compound & symmetry & case & method & remark & result & measured \\
\hline
ordered LuGa0.5Al0.5O3 & R3 & - & SevenNet-0+D3(BJ) (machine-learned potential) & - & Voigt–Reuss–Hill shear modulus 80.78 GPa; Young's modulus (Voigt–Reuss–Hill average) 212.0 GPa; elastic stiffness coefficient c11 321.7 GPa; elastic stiffness coefficient c12 152.5 GPa; elastic stiffness coefficient c13 127.5 GPa; elastic stiffness coefficient c33 252.2 GPa & - \\
Sc6YN7 & Immm & - & SevenNet-0+D3(BJ) (machine-learned potential) & - & Voigt–Reuss–Hill shear modulus 105.6 GPa; Young's modulus (Voigt–Reuss–Hill average) 268.8 GPa & - \\
ordered In0.5Ga0.5Se & P63mc & - & LDA & - & Voigt–Reuss–Hill shear modulus 18.39 GPa; Young's modulus (Voigt–Reuss–Hill average) 47.43 GPa; elastic stiffness coefficient c11 81.95 GPa; elastic stiffness coefficient c12 28.52 GPa; elastic stiffness coefficient c13 17.85 GPa & - \\
2H-S2W & P63/mmc & - & rev-vdW-DF2 & - & Voigt–Reuss–Hill shear modulus 43.55 GPa; Young's modulus (Voigt–Reuss–Hill average) 105.1 GPa; elastic stiffness coefficient c11 243.9 GPa; elastic stiffness coefficient c12 53.66 GPa; elastic stiffness coefficient c13 10.75 GPa & S2W (P63/mmc): Young's modulus = 302.4 GPa (monolayer) \\
MnFePtNi9 intermetallic & P3m1 & - & PET-OMat-S (machine-learned potential) & - & Voigt–Reuss–Hill shear modulus 88.82 GPa; Young's modulus (Voigt–Reuss–Hill average) 230.5 GPa; elastic stiffness coefficient c11 337.8 GPa; elastic stiffness coefficient c12 128.9 GPa; elastic stiffness coefficient c13 105.2 GPa; elastic stiffness coefficient c33 353.6 GPa & - \\
wurtzite AsB & - & - & MACE-MPA-0+D3(BJ) (machine-learned potential) & - & Voigt–Reuss–Hill shear modulus 80.92 GPa; Young's modulus (Voigt–Reuss–Hill average) 210.0 GPa; elastic stiffness coefficient c11 274.5 GPa; elastic stiffness coefficient c12 122.4 GPa; elastic stiffness coefficient c13 96.43 GPa; elastic stiffness coefficient c33 386.2 GPa & AsB (cubic, F-43m): shear modulus = 128 GPa, Young's modulus = 388 GPa (single crystal) \\
potassium bismuth tin oxide (KBiSn2O6) & Amm2 & - & SevenNet-l3i5 (machine-learned potential) & - & Voigt–Reuss–Hill shear modulus 66.81 GPa; Young's modulus (Voigt–Reuss–Hill average) 167.8 GPa; ν_VRH 0.255; aggregate compressional wave velocity VP 5.458 km s⁻¹; isotropic aggregate VS 3.128 km s⁻¹; Debye temperature from elastic constants 427.8 K & - \\
B20 RuSi & - & - & r2SCAN & - & Voigt–Reuss–Hill shear modulus 112.5 GPa; Young's modulus (Voigt–Reuss–Hill average) 288.9 GPa; elastic stiffness coefficient c11 322.9 GPa; elastic stiffness coefficient c12 173.4 GPa; elastic stiffness coefficient c44 147.9 GPa & - \\
lanthanum lutetium scandium oxide (LaLuSc2O6) & R3 & - & MACE-MPA-0 (machine-learned potential) & - & Voigt–Reuss–Hill shear modulus 57.00 GPa; Young's modulus (Voigt–Reuss–Hill average) 146.5 GPa; elastic stiffness coefficient c11 243.6 GPa; elastic stiffness coefficient c12 104.1 GPa; elastic stiffness coefficient c13 51.19 GPa; elastic stiffness coefficient c33 162.7 GPa & - \\
ordered PbSnS1.5Te0.5 & Pmmm & - & PET-OMat-S (machine-learned potential) & - & Voigt–Reuss–Hill shear modulus 21.09 GPa; Young's modulus (Voigt–Reuss–Hill average) 54.92 GPa & - \\
ordered InTe0.5Se0.25S0.25 & P3m1 & - & SevenNet-l3i5+D3(BJ) (machine-learned potential) & - & Voigt–Reuss–Hill shear modulus 9.91 GPa; Young's modulus (Voigt–Reuss–Hill average) 26.56 GPa; elastic stiffness coefficient c11 50.14 GPa; elastic stiffness coefficient c12 25.61 GPa; elastic stiffness coefficient c13 17.65 GPa; elastic stiffness coefficient c33 34.59 GPa & - \\
Nb2RhGa intermetallic & Pmmm & - & PET-OMat-S (machine-learned potential) & - & Voigt–Reuss–Hill shear modulus 68.26 GPa; Young's modulus (Voigt–Reuss–Hill average) 181.0 GPa; ν_VRH 0.326; aggregate compressional wave velocity VP 5.371 km s⁻¹; isotropic aggregate VS 2.729 km s⁻¹; Debye temperature from elastic constants 359.6 K & - \\
BSc3Sn & Pm-3m & on the lattice of Sc3BPb & LDA & - & Voigt–Reuss–Hill shear modulus 74.49 GPa; Young's modulus (Voigt–Reuss–Hill average) 174.7 GPa; elastic stiffness coefficient c11 209.9 GPa; elastic stiffness coefficient c12 28.35 GPa; elastic stiffness coefficient c44 65.24 GPa; ν_VRH 0.172 & - \\
manganese platinum sulfide (MnPtS2) & C2/m & - & PET-OMat-S (machine-learned potential) & - & Voigt–Reuss–Hill shear modulus 19.97 GPa; Young's modulus (Voigt–Reuss–Hill average) 55.09 GPa; maximum phonon frequency at Γ (simulation cell) 360.9 cm-1; ν_VRH 0.379; aggregate compressional wave velocity VP 3.774 km s⁻¹; isotropic aggregate VS 1.665 km s⁻¹ & - \\
cubic BiLi3 & Fm-3m & - & PET-OMat-S (machine-learned potential) & - & Voigt–Reuss–Hill shear modulus 19.58 GPa; Young's modulus (Voigt–Reuss–Hill average) 47.41 GPa; elastic stiffness coefficient c11 36.47 GPa; elastic stiffness coefficient c12 22.71 GPa; elastic stiffness coefficient c44 38.12 GPa & - \\
rubidium oxide (RbO3) & I4/mcm & - & SevenNet-l3i5 (machine-learned potential) & - & Voigt–Reuss–Hill shear modulus 6.95 GPa; Young's modulus (Voigt–Reuss–Hill average) 17.85 GPa; elastic stiffness coefficient c11 23.02 GPa; elastic stiffness coefficient c12 6.79 GPa; elastic stiffness coefficient c13 9.29 GPa; elastic stiffness coefficient c33 28.25 GPa & - \\
tungsten niobium carbide (WNbC) & R3m & - & PET-MAD-S 1.6 (machine-learned potential) & - & Voigt–Reuss–Hill shear modulus 81.41 GPa; Young's modulus (Voigt–Reuss–Hill average) 221.0 GPa; elastic stiffness coefficient c11 403.4 GPa; elastic stiffness coefficient c12 165.6 GPa; elastic stiffness coefficient c13 193.0 GPa; elastic stiffness coefficient c33 416.1 GPa & - \\
ordered ZnSe0.5Te0.5 & R3m & - & PBEsol & - & Voigt–Reuss–Hill shear modulus 25.73 GPa; Young's modulus (Voigt–Reuss–Hill average) 67.02 GPa; elastic stiffness coefficient c11 96.34 GPa; elastic stiffness coefficient c12 38.59 GPa; elastic stiffness coefficient c13 33.63 GPa & - \\
BiSbTe4Tl2 & C2/m & - & PET-MAD-S 1.6 (machine-learned potential) & - & Voigt–Reuss–Hill shear modulus 14.28 GPa; Young's modulus (Voigt–Reuss–Hill average) 36.59 GPa; ν_VRH 0.281; aggregate compressional wave velocity VP 2.515 km s⁻¹; isotropic aggregate VS 1.387 km s⁻¹; Debye temperature from elastic constants 140.8 K & - \\
Sc3InB & Pm-3m & on the lattice of Sc3InN & PET-OMat-S (machine-learned potential) & - & Voigt–Reuss–Hill shear modulus 61.66 GPa; Young's modulus (Voigt–Reuss–Hill average) 157.9 GPa; elastic stiffness coefficient c11 222.8 GPa; elastic stiffness coefficient c12 68.78 GPa; elastic stiffness coefficient c44 53.13 GPa; ν_VRH 0.281 & - \\
PtCo5Al2 & R-3m & - & EAM (force field) & - & Voigt–Reuss–Hill shear modulus 53.55 GPa; Young's modulus (Voigt–Reuss–Hill average) 146.6 GPa; elastic stiffness coefficient c11 290.5 GPa; elastic stiffness coefficient c12 147.0 GPa; elastic stiffness coefficient c13 120.8 GPa; elastic stiffness coefficient c33 317.0 GPa & - \\
Al3As2P & P3m1 & - & MACE-MPA-0 (machine-learned potential) & - & Voigt–Reuss–Hill shear modulus 37.22 GPa; Young's modulus (Voigt–Reuss–Hill average) 97.81 GPa; elastic stiffness coefficient c11 145.8 GPa; elastic stiffness coefficient c12 62.92 GPa; elastic stiffness coefficient c13 53.88 GPa; elastic stiffness coefficient c33 155.6 GPa & - \\
ordered Li2ZnSi0.5Ge0.5O4 & Pm & - & MACE-MPA-0 (machine-learned potential) & - & Voigt–Reuss–Hill shear modulus 45.29 GPa; Young's modulus (Voigt–Reuss–Hill average) 115.8 GPa & - \\
rhombohedral Sb2Se3 & R-3m & - & LDA & - & Voigt–Reuss–Hill shear modulus 29.77 GPa; Young's modulus (Voigt–Reuss–Hill average) 74.35 GPa; elastic stiffness coefficient c11 101.5 GPa; elastic stiffness coefficient c12 28.38 GPa; elastic stiffness coefficient c13 32.97 GPa; elastic stiffness coefficient c33 62.07 GPa & - \\
HgO4S & Pmn21 & on the lattice of CdSO4 & SevenNet-l3i5 (machine-learned potential) & - & Voigt–Reuss–Hill shear modulus 18.44 GPa; Young's modulus (Voigt–Reuss–Hill average) 50.69 GPa & - \\
ordered Cd0.25Hg0.25Zn0.5Te & P3m1 & - & Stillinger-Weber (force field) & - & Voigt–Reuss–Hill shear modulus 19.01 GPa; Young's modulus (Voigt–Reuss–Hill average) 50.43 GPa; elastic stiffness coefficient c11 80.51 GPa; elastic stiffness coefficient c12 37.82 GPa; elastic stiffness coefficient c13 31.97 GPa; elastic stiffness coefficient c33 72.36 GPa & - \\
ordered PtSi0.25Ge0.75 & Pm & - & MACE-MPA-0 (machine-learned potential) & - & Voigt–Reuss–Hill shear modulus 48.19 GPa; Young's modulus (Voigt–Reuss–Hill average) 131.0 GPa & - \\
vanadium bromide (VBr2) & P-3m1 & - & PBE+D3(BJ) & not the ground state & Voigt–Reuss–Hill shear modulus 13.86 GPa; Young's modulus (Voigt–Reuss–Hill average) 35.03 GPa; elastic stiffness coefficient c11 70.80 GPa; elastic stiffness coefficient c12 19.76 GPa; elastic stiffness coefficient c13 11.34 GPa; elastic stiffness coefficient c33 25.74 GPa & - \\
Ge & P43212 & - & Tersoff (force field) & - & Voigt–Reuss–Hill shear modulus 22.03 GPa; Young's modulus (Voigt–Reuss–Hill average) 54.13 GPa; elastic stiffness coefficient c11 87.90 GPa; elastic stiffness coefficient c12 36.91 GPa; elastic stiffness coefficient c13 16.67 GPa; elastic stiffness coefficient c33 31.51 GPa & Ge (Fd-3m): shear modulus = 54.5 GPa (isotropic aggregate from single-crystal elastic constants); Ge (cubic, Fd-3m): Young's modulus = 130.3 GPa (298 K) \\
In2GaAl3Sb6 & P3m1 & - & PET-OMat-S (machine-learned potential) & - & Voigt–Reuss–Hill shear modulus 23.26 GPa; Young's modulus (Voigt–Reuss–Hill average) 59.24 GPa; elastic stiffness coefficient c11 76.48 GPa; elastic stiffness coefficient c12 32.12 GPa; elastic stiffness coefficient c13 20.43 GPa; elastic stiffness coefficient c33 92.96 GPa & - \\
CaAl2Si2-type As2BaCd2 & - & - & PET-OMAD-S (machine-learned potential) & - & Voigt–Reuss–Hill shear modulus 26.00 GPa; Young's modulus (Voigt–Reuss–Hill average) 65.84 GPa; elastic stiffness coefficient c11 88.88 GPa; elastic stiffness coefficient c12 28.23 GPa; elastic stiffness coefficient c13 28.62 GPa; elastic stiffness coefficient c33 75.29 GPa & - \\
PtCo3CuAl3 & P4mm & - & PET-OMat-S (machine-learned potential) & - & Voigt–Reuss–Hill shear modulus 78.57 GPa; Young's modulus (Voigt–Reuss–Hill average) 205.0 GPa; elastic stiffness coefficient c11 230.9 GPa; elastic stiffness coefficient c12 144.6 GPa; elastic stiffness coefficient c13 150.0 GPa; elastic stiffness coefficient c33 223.7 GPa & - \\